r²SCAN predicts that YFe6Ge6 (space group P6/mmm) has a crystallographic density D_x of 7.68 g/cm3, an E_compound − E_competing phases of 4 meV/atom, an E_coh per atom of 4.47 eV per atom and an electronic density of states at the Fermi level N(E_F) of 0.41 per eV per atom.

r²SCAN predicts that B2 ScSb has a crystallographic density D_x of 5.84 g/cm3, an E_compound − E_competing phases of 452 meV/atom, an E_coh per atom of 3.95 eV per atom and an electronic density of states at the Fermi level N(E_F) of 0.78 per eV per atom. Experiment gives ScSb (Fm-3m) a cohesive energy of 774 kJ/mol (heats of formation).

r2SCAN+rVV10 gives I6 Se1 Ta2 (space group P1̄, no. 2) a crystallographic density D_x of 6.17 g/cm3, an E_compound − E_competing phases of 29 meV/atom and an E_coh per atom of 3.70 eV per atom.

r²SCAN gives wurtzite LaN a crystallographic density D_x of 5.73 g/cm3 and an E_compound − E_competing phases of 12 meV/atom. In experiments on LaN (cubic, Fm-3m), the density is 6.73 g/cm³ (298 K).

r²SCAN gives Au1 Lu1 Pb1 (space group Pnma, no. 62) (spin-paired calculation) a crystallographic density D_x of 13.44 g/cm3, an E_coh per atom of 4.01 eV per atom and an electronic density of states at the Fermi level N(E_F) of 0.26 per eV per atom.

r2SCAN+rVV10 gives CrSbSe3 (space group Pnma) a crystallographic density D_x of 5.81 g/cm3, an E_compound − E_competing phases of -24 meV/atom and an E_coh per atom of 3.52 eV per atom.

r2SCAN+rVV10 predicts that K2 O8 P2 Zr1 (space group P3̄m1, no. 164) has a crystallographic density D_x of 2.75 g/cm3 and an E_coh per atom of 5.73 eV per atom.

r²SCAN gives As2 Cs1 F7 (space group C2/m, no. 12) a crystallographic density D_x of 3.76 g/cm3, an E_compound − E_competing phases of 20 meV/atom and an E_coh per atom of 3.71 eV per atom.

r2SCAN+rVV10 gives Ge1 I3 (space group R3̄, no. 148) a crystallographic density D_x of 5.32 g/cm3, an E_compound − E_competing phases of 189 meV/atom and an E_coh per atom of 2.22 eV per atom.

r2SCAN+U gives Cl3 Cr1 Rb1 (space group C2/c, no. 15) a crystallographic density D_x of 2.98 g/cm3 and an E_compound − E_competing phases of -10 meV/atom.

r²SCAN gives Ca1 La2 Ni2 (space group R3̄m, no. 166) a crystallographic density D_x of 4.83 g/cm3, an E_coh per atom of 4.04 eV per atom and an electronic density of states at the Fermi level N(E_F) of 0.989 per eV per atom.

r²SCAN predicts that As1 Fe2 (space group P4/nmm, no. 129) has a crystallographic density D_x of 7.39 g/cm3, an E_compound − E_competing phases of 42 meV/atom, an E_coh per atom of 4.10 eV per atom and an electronic density of states at the Fermi level N(E_F) of 0.43 per eV per atom.

PBE predicts that TlVO3 (space group Pbcm) has a crystallographic density D_x of 5.59 g/cm3, an E_compound − E_competing phases of -4 meV/atom and an E_coh per atom of 5.32 eV per atom. In the lab, TlVO3 (Pbcm) shows a density of 6.09 g/cm³ (290 K).

r²SCAN gives Tl3Fe4F13 (space group I4/mmm) a crystallographic density D_x of 6.67 g/cm3, an E_coh per atom of 4.12 eV per atom and an electronic density of states at the Fermi level N(E_F) of 1.00 per eV per atom.

r2SCAN+rVV10 predicts that Cl7 Eu4 F1 (space group Pmn2₁, no. 31) has a crystallographic density D_x of 5.25 g/cm3, an E_compound − E_competing phases of 32 meV/atom and an E_coh per atom of 4.63 eV per atom.

r2SCAN+U gives LaBiNi2O6 (space group R3) a crystallographic density D_x of 7.57 g/cm3.

r²SCAN predicts that BeGa2Te4 (space group I-4) has a crystallographic density D_x of 5.41 g/cm3, an E_compound − E_competing phases of -5 meV/atom and an E_coh per atom of 3.08 eV per atom.

r2SCAN+U predicts that Mn1 Nd1 O6 W1 (space group P2₁, no. 4) has a crystallographic density D_x of 6.92 g/cm3 and an E_compound − E_competing phases of 58 meV/atom.

PBE predicts that Au2 Bi1 In1 La2 (space group I4̄2d, no. 122) has a crystallographic density D_x of 9.34 g/cm3, an E_compound − E_competing phases of 1 meV/atom, an E_coh per atom of 4.06 eV per atom and an electronic density of states at the Fermi level N(E_F) of 0.034 per eV per atom.

r2SCAN+rVV10 predicts that Cu1 Mo2 S6 Ta1 (space group P6₃/mcm, no. 193) has a crystallographic density D_x of 6.19 g/cm3, an E_compound − E_competing phases of 18 meV/atom and an E_coh per atom of 5.26 eV per atom.

r²SCAN predicts that Ge6 Mn6 Tm1 (space group P6/mmm, no. 191) has a crystallographic density D_x of 8.28 g/cm3, an E_compound − E_competing phases of 10 meV/atom and an electronic density of states at the Fermi level N(E_F) of 0.24 per eV per atom.

PBE gives Si3 Ta4 U1 (space group I4/mcm, no. 140) a crystallographic density D_x of 13.00 g/cm3, an E_compound − E_competing phases of 133 meV/atom, an E_coh per atom of 6.98 eV per atom and an electronic density of states at the Fermi level N(E_F) of 0.82 per eV per atom.

r²SCAN gives Hf1 Se3 Tl2 (space group P2₁/m, no. 11) a crystallographic density D_x of 7.94 g/cm3, an E_compound − E_competing phases of -9 meV/atom and an E_coh per atom of 4.06 eV per atom.

r2SCAN+U gives Al1 Li2 Mo1 O4 (space group P2/c, no. 13) a crystallographic density D_x of 4.56 g/cm3 and an E_compound − E_competing phases of 14 meV/atom.

r²SCAN predicts that Y2PtSn (space group Pmn21) has a crystallographic density D_x of 8.15 g/cm3, an E_compound − E_competing phases of 29 meV/atom, an E_coh per atom of 5.39 eV per atom and an electronic density of states at the Fermi level N(E_F) of 0.19 per eV per atom.

r2SCAN+U+rVV10 predicts that Cs2CoVCl6 (space group P-3m1) has a crystallographic density D_x of 3.70 g/cm3 and an E_compound − E_competing phases of -10 meV/atom.

r²SCAN gives Nb1 Ta1 Ti1 (space group Fmm2, no. 42) a crystallographic density D_x of 10.02 g/cm3, an E_compound − E_competing phases of 46 meV/atom, an E_coh per atom of 6.32 eV per atom and an electronic density of states at the Fermi level N(E_F) of 1.39 per eV per atom.

r2SCAN+rVV10 predicts that Ba1 Pd1 Te2 (space group Cmcm, no. 63) has a crystallographic density D_x of 6.16 g/cm3, an E_compound − E_competing phases of 123 meV/atom and an E_coh per atom of 4.02 eV per atom.

r²SCAN predicts that Li3 O4 Ru1 (space group P2/c, no. 13) has a crystallographic density D_x of 4.35 g/cm3 and an E_coh per atom of 4.61 eV per atom.

r2SCAN+rVV10 gives Nb1 O3 Rb1 (space group R3m, no. 160) a crystallographic density D_x of 5.57 g/cm3 and an E_coh per atom of 5.99 eV per atom.

r²SCAN gives As2 Ge1 Mn3 Ru3 (space group P6̄2m, no. 189) a crystallographic density D_x of 8.68 g/cm3, an E_compound − E_competing phases of -12 meV/atom, an E_coh per atom of 4.64 eV per atom and an electronic density of states at the Fermi level N(E_F) of 0.12 per eV per atom.

r²SCAN predicts that UOs2Si2 (space group I4/mmm) has a crystallographic density D_x of 13.44 g/cm3, an E_coh per atom of 6.89 eV per atom and an electronic density of states at the Fermi level N(E_F) of 0.605 per eV per atom.